Calculated properties

At the r2SCAN level, the (100) face of magnesium zinc telluride Mg₂Zn₃Te₅ [I4̄m2, #119] (4.4 Å film) shows a specific surface energy of 0.28 J m⁻².

At the HSEsol level, MgTe [P42/mnm] shows a calculated energy band gap of 3.15 eV. When MgTe (phase not stated) is measured, the band gap is 3.49 eV.

At the HSE06 level, Ag₂GaBO₄(100) [I4̄, #82] (4.8 Å film) shows an average distance from each atom to its closest neighbor of 1.730 Å, a slab thickness d between the centres of the outermost atoms of 3.449 Å and a shortest interatomic contact of 1.446 Å.

According to PBEsol, Y₃PtPd₂Sn₃ intermetallic [P6̄2m, #189] has a bulk modulus K of 111 GPa.

According to HSEsol, Y₄BSeS₂ [Cmmm, #65] has a speed of sound (longitudinal, polycrystalline) of 5.988 km/s, a polycrystalline transverse sound velocity of 3.619 km/s and an elastic-constant Debye temperature TD of 432.6 K.

At the PET-MAD-S 1.6 (machine-learned potential) level, the zirconium titanium vanadium carbide Zr₂TiVC₄ [R3m, #160] shows an arithmetic mean of the Voigt and Reuss shear moduli of 166.7 GPa, a Young's modulus (Voigt–Reuss–Hill average) of 402.5 GPa, a single-crystal elastic constant C11 of 450.4 GPa, a single-crystal elastic constant C12 of 128.7 GPa, a single-crystal elastic constant C13 of 119.5 GPa and a single-crystal elastic constant C33 of 426.2 GPa.

According to r2SCAN, a chlorine-on-sulfur substitution (Cl(S)) (4-fold site) in niobium tin sulfide Nb₆SnS₈ [P3̄, #147] (1 in 24) has a substitutional energy of 0.66 eV.

According to HSE06, the (101) surface of Sc2Pt2In [P4/mbm] (12.1 Å film) (remark: doubtful) has an average DOS within approximately ±0.2 eV of the Fermi level of 0.470 states/eV per atom.